When the reaction O-H* + Al(iBu)3 → O-Al(iBu)2* + isobutane (Al(iBu)3 = triisobutylaluminium) at a full inhibitor layer of (dimethylamino)trimethylsilane (bound by SiMe3(NMe2) + H* → SiC3H9* + C2H7N; 2.8 per nm²) on amorphous SiO$_2$ surface bearing 4.1 OH groups per nm² (1.45 nm² cell) is calculated with r2SCAN+rVV10 (remark: one patch of a glass that a learned potential made; the slab has a lower form), the partial charge of the reacting O atom at the transition state from Bader analysis is -1.57 e, the partial charge of the reacting H atom at the transition state from Bader analysis is 0.51 e, the partial charge of the reacting Al atom at the transition state from Bader analysis is 2.41 e and the partial charge of the reacting C atom at the transition state from Bader analysis is -0.65 e. When the reaction C4H9S* + H* → BuSH at a full inhibitor layer of butanethiol (bound by BuSH + NH2* → C4H9S* + NH3; 3.8 per nm²) on aminated monoclinic HfO2(001), with 3.8 bridging NH2 and 3.8 bridging OH per nm² (1.06 nm² cell) is calculated with r2SCAN+rVV10 (remark: the slab has a lower form), the partial charge of the reacting O atom at the transition state from Bader analysis is -1.27 e, the partial charge of the reacting H atom at the transition state from Bader analysis is 0.31 e and the partial charge of the reacting S atom at the transition state from Bader analysis is -0.42 e. When the reaction [C8H11O2Si]* + Mo(CO)6 → [C8H11O2Si]Mo(CO)5* + CO at a full inhibitor layer of trimethoxy(phenyl)silane (bound by SiPh(OMe)3 + H* → SiC8H11O2* + CH4O; 1.8 per nm²), less one molecule per cell, on amorphous Al2O3 with 7.2 OH per nm² (1.11 nm² cell) is calculated with r2SCAN+rVV10 (remark: one patch of a glass that a learned potential made; the slab has a lower form), the partial charge of the reacting O atom at the transition state from Bader analysis is -1.39 e, the partial charge of the reacting Mo atom at the transition state from Bader analysis is 1.46 e and the partial charge of the reacting C atom at the transition state from Bader analysis is 1.15 e. When the reaction Ru(CO)3(tmm·H)* + H2 → RuH(CO)3(tmm·H)* + H* (with that H on an atom that held the fragment) on amorphous WO3 with 4.1 OH per nm² (a model of tungsten's native oxide), carrying the product of O-H* + Ru(tmm)(CO)3 → O-Ru(CO)3(tmm·H)* (1.46 nm² cell) is calculated with r2SCAN+rVV10 (remark: one patch of a glass that a learned potential made), the partial charge of the reacting O atom at the transition state from Bader analysis is -1.06 e and the partial charge of the reacting Ru atom at the transition state from Bader analysis is 0.98 e.